First-principles data

hafnium disilicide (Cmcm), C49 phase (c < a < b setting), uniaxial tension along [010], lateral stresses relaxed
functional: DFT (r2SCAN)
length of the most stretched Hf–Si bond at 27.5% tensile strain: 3.653 Å
length of the most stretched Hf–Si bond at 30% tensile strain: 3.749 Å